Nb$_2$PSbS$_2$ (No. 8) was studied in PBE, where its average nearest-neighbor distance around Nb (CN = 5) equals 2.527 Å.